First-principles data

## orthorhombic Cd3CaO4 (Cmmm, orthorhombic), (001)-plane biaxial strain: +1%, cell clamped out of plane
HSE06 results
average nearest-neighbor distance ⟨dNN⟩: 2.382 Å
minimum first-shell coordination distance d_min of Cd: 2.383 Å
longest center-to-vertex distance in the Cd coordination polyhedron: 2.390 Å

## Rh2O3(II)-type iron sesquioxide, ε = +1% along [100], all other strain components zero
r2SCAN results
average nearest-neighbor distance ⟨dNN⟩: 1.979 Å
minimum first-shell coordination distance d_min of Fe: 1.978 Å
longest center-to-vertex distance in the Fe coordination polyhedron: 2.186 Å

## trigonal NaFeAlH6 (P312, trigonal), (0001)-plane biaxial strain: +1.5%, cell clamped out of plane
HSE06 results
average nearest-neighbor distance ⟨dNN⟩: 1.695 Å
minimum first-shell coordination distance d_min of Fe: 1.604 Å
longest center-to-vertex distance in the Fe coordination polyhedron: 1.604 Å

## rhombohedral AlB3As4 (R3m, rhombohedral), ε = +3% along [1-100], all other strain components zero
HSE06 results
average nearest-neighbor distance ⟨dNN⟩: 2.116 Å
minimum first-shell coordination distance d_min of As: 2.074 Å
longest center-to-vertex distance in the As coordination polyhedron: 2.326 Å

## monoclinic Co2Pt2Ni3 (C2/m, monoclinic), ε = +2.4% along [010], all other strain components zero
PBEsol results
average nearest-neighbor distance ⟨dNN⟩: 2.545 Å
minimum first-shell coordination distance d_min of Ni: 2.540 Å
longest center-to-vertex distance in the Ni coordination polyhedron: 2.632 Å

## trigonal PbMnWO6 (P312, trigonal), udud magnetic order
PBEsol results
average nearest-neighbor distance ⟨dNN⟩: 1.966 Å

## triclinic ordered Mg1.5Zn0.5InPN4 (P1, triclinic), constrained to the Mg3ZnGa2P2N8 lattice
HSE06 results
average nearest-neighbor distance ⟨dNN⟩: 1.770 Å
mean bond length between the In site and its 4 nearest neighbours: 2.100 Å

## YGe2 (Cmcm), on the lattice of YSi2
r2SCAN results
average nearest-neighbor distance ⟨dNN⟩: 2.669 Å
average distance from the Ge site to the atoms in its nearest-neighbour shell: 2.780 Å

## CsCuSe (P63/mmc), on the lattice of TlCuSe
PBEsol results
average nearest-neighbor distance ⟨dNN⟩: 2.690 Å
mean bond length between the Cs site and its 12 nearest neighbours: 3.329 Å

## Y6ScInN8 (P2/m), +1.6% uniaxial strain along [100], other dimensions held
r2SCAN results
average nearest-neighbor distance ⟨dNN⟩: 2.401 Å
minimum first-shell coordination distance d_min of Sc: 2.339 Å
longest center-to-vertex distance in the Sc coordination polyhedron: 2.386 Å

## Ti2InN (P63/mmc), -2.4% uniaxial strain along [1-100], other dimensions held
r2SCAN results
average nearest-neighbor distance ⟨dNN⟩: 2.293 Å
minimum first-shell coordination distance d_min of In: 2.953 Å
longest center-to-vertex distance in the In coordination polyhedron: 3.073 Å

## Bi3SbSeTe5 (Pm), +1% biaxial strain in the (001) plane, other dimensions held
HSE06+D3 results
average nearest-neighbor distance ⟨dNN⟩: 3.016 Å
minimum first-shell coordination distance d_min of Sb: 2.934 Å
longest center-to-vertex distance in the Sb coordination polyhedron: 3.192 Å

## BeSe (P-3m1), on the lattice of BeS
HSE06+D3 results
average nearest-neighbor distance ⟨dNN⟩: 2.146 Å
mean bond length between the Se site and its 4 nearest neighbours: 2.178 Å

## B5AlN4P2 (R3), +1% biaxial strain in the (0001) plane, other dimensions held
HSE06 results
average nearest-neighbor distance ⟨dNN⟩: 1.633 Å
minimum first-shell coordination distance d_min of B: 1.479 Å
longest center-to-vertex distance in the B coordination polyhedron: 1.699 Å

## orthorhombic HfTi2Ni4Sb4 (Ama2, orthorhombic), constrained to the HfTi2Pt4Sb4 lattice
HSE06 results
average nearest-neighbor distance ⟨dNN⟩: 2.605 Å
mean bond length between the Ni site and its 7 nearest neighbours: 2.662 Å

## Ti3SeTe5 (P3m1), +1.5% shear strain between [1-100] and [11-20]
r2SCAN+D3(BJ) results
average nearest-neighbor distance ⟨dNN⟩: 2.707 Å
minimum first-shell coordination distance d_min of Se: 2.545 Å
longest center-to-vertex distance in the Se coordination polyhedron: 2.557 Å

## cubic Cd3SnTe4 (Pm-3m, cubic), strained +2.25% in shear between [110] and [001]
r2SCAN results
average nearest-neighbor distance ⟨dNN⟩: 3.071 Å
minimum first-shell coordination distance d_min of Cd: 3.071 Å
longest center-to-vertex distance in the Cd coordination polyhedron: 3.071 Å

## TiV2Mn (Fm-3m), on the lattice of TiV2Mo
r2SCAN results
remark: doubtful
average nearest-neighbor distance ⟨dNN⟩: 2.667 Å
mean bond length between the Mn site and its 8 nearest neighbours: 2.667 Å

## rhombohedral Al7NP3As3 (R3m, rhombohedral), constrained to the Ga7NP3As3 lattice
r2SCAN results
average nearest-neighbor distance ⟨dNN⟩: 2.294 Å
average distance from the Al site to the atoms in its nearest-neighbour shell: 2.348 Å

## monoclinic germanium(IV) fluoride (C2/c, monoclinic), (010)-plane biaxial strain: +3%, cell clamped out of plane
HSE06+D3 results
average nearest-neighbor distance ⟨dNN⟩: 1.691 Å
minimum first-shell coordination distance d_min of F: 1.690 Å
longest center-to-vertex distance in the F coordination polyhedron: 1.691 Å

## cubic CuAg7 (Fm-3m, cubic), (100)-plane biaxial strain: +2%, cell clamped out of plane
r2SCAN results
average nearest-neighbor distance ⟨dNN⟩: 2.866 Å
minimum first-shell coordination distance d_min of Ag: 2.866 Å
longest center-to-vertex distance in the Ag coordination polyhedron: 2.923 Å

## orthorhombic Ti5Pb (Cmmm, orthorhombic), constrained to the Ti5Ge lattice
r2SCAN results
average nearest-neighbor distance ⟨dNN⟩: 2.756 Å
mean bond length between the Pb site and its 12 nearest neighbours: 2.903 Å

## CaLaPt2Si4 (Amm2), on the lattice of CaLaNi2Si4
r2SCAN results
average nearest-neighbor distance ⟨dNN⟩: 2.534 Å
mean bond length between the Pt site and its 5 nearest neighbours: 2.378 Å

## Sn2Cd2S3Te (P4mm), on the lattice of Pb2Cd2S3Te
r2SCAN results
average nearest-neighbor distance ⟨dNN⟩: 2.600 Å
mean bond length between the Sn site and its 6 nearest neighbours: 3.068 Å

## hexagonal Sc2TiO (P63/mmc, hexagonal), (0001)-plane biaxial strain: +2%, cell clamped out of plane
r2SCAN results
average nearest-neighbor distance ⟨dNN⟩: 2.474 Å
minimum first-shell coordination distance d_min of O: 2.279 Å
longest center-to-vertex distance in the O coordination polyhedron: 2.279 Å

## tetragonal GaBN2 (P-4m2, tetragonal), ε = +2% along [110], all other strain components zero
HSE06 results
average nearest-neighbor distance ⟨dNN⟩: 1.715 Å
minimum first-shell coordination distance d_min of N: 1.653 Å
longest center-to-vertex distance in the N coordination polyhedron: 1.653 Å

## tetragonal Rb2SbSeCl5 (I4mm, tetragonal), strained +2.25% in shear between [110] and [001]
HSE06 results
average nearest-neighbor distance ⟨dNN⟩: 2.710 Å
minimum first-shell coordination distance d_min of Cl: 2.454 Å
longest center-to-vertex distance in the Cl coordination polyhedron: 2.458 Å

## MnCo3Al2 (P-3m1), +3% uniaxial strain along [0001], other dimensions held
PBEsol results
average nearest-neighbor distance ⟨dNN⟩: 2.444 Å
minimum first-shell coordination distance d_min of Co: 2.440 Å
longest center-to-vertex distance in the Co coordination polyhedron: 2.559 Å

## monoclinic ordered YTa0.75Nb0.25O4 (C2, monoclinic), constrained to the Sc4Ta3NbO16 lattice
r2SCAN results
average nearest-neighbor distance ⟨dNN⟩: 1.929 Å
mean bond length between the Y site and its 6 nearest neighbours: 2.216 Å

## cubic Cs3SF (Pm-3m, cubic), constrained to the Rb3SF lattice
HSE06 results
average nearest-neighbor distance ⟨dNN⟩: 2.890 Å
mean bond length between the Cs site and its 2 nearest neighbours: 2.669 Å

## V3Co (Pm-3n), +3% uniaxial strain along [110], other dimensions held
r2SCAN results
average nearest-neighbor distance ⟨dNN⟩: 2.393 Å
minimum first-shell coordination distance d_min of V: 2.308 Å
longest center-to-vertex distance in the V coordination polyhedron: 2.886 Å

## orthorhombic TaGa2O4 (Imma, orthorhombic), constrained to the VGa2O4 lattice
r2SCAN results
average nearest-neighbor distance ⟨dNN⟩: 1.929 Å
mean bond length between the Ta site and its 6 nearest neighbours: 2.135 Å